First-principles data

[r²SCAN+rVV10] substrate-free HfO2 film with a thickness of 8 cation layers, cut parallel to the (011) plane of the polar Pca21 crystal, top and bottom surfaces each with 3 NH replacing oxygen per 37 Å² cell, polar direction c (remark: not checked against measurements): polar displacement in the film's middle as a share of the bulk's (along the bulk's direction) = 41 %, polar displacement of the cations relative to the anions in the film's middle (in-plane magnitude) = 0.123 Å, polar displacement of the cations relative to the anions in the film's middle (toward the positive face) = 0.046 Å
[r²SCAN+rVV10] substrate-free ZrO2 film with a thickness of 7 cation layers, cut parallel to the (011) plane of the polar Pca21 crystal, polar c axis, bare surfaces (remark: not checked against measurements; it may have no barrier to the lower form; only metastable): polar displacement in the film's middle as a share of the bulk's (along the bulk's direction) = 64 %, polar displacement of the cations relative to the anions in the film's middle (in-plane magnitude) = 0.201 Å, polar displacement of the cations relative to the anions in the film's middle (toward the positive face) = 0.068 Å
[r²SCAN+rVV10] substrate-free Hf0.5Zr0.5O2 film with a thickness of 2 cation layers, cut parallel to the (111) plane of the polar Pca21 crystal, c-axis polarization, alternating hafnium and zirconium planes, uptake of 1 OH⁻ per 45 Å² on the positive face and as many H⁺ on the negative face (remark: not checked against measurements): polar displacement in the film's middle as a share of the bulk's (along the bulk's direction) = 104 %, polar displacement of the cations relative to the anions in the film's middle (in-plane magnitude) = 0.239 Å, polar displacement of the cations relative to the anions in the film's middle (toward the positive face) = 0.186 Å
[r²SCAN+rVV10] freestanding (11-20)-oriented film of wurtzite ZnO (P63mc, 10 cation layers thick), surface loading of 4 H2O for every 29 Å² of each face (remark: not checked against measurements): polar displacement in the film's middle as a share of the bulk's (along the bulk's direction) = 100 %, polar displacement of the cations relative to the anions in the film's middle (in-plane magnitude) = 0.626 Å, polar displacement of the cations relative to the anions in the film's middle (out-of-plane magnitude) = 0.000 Å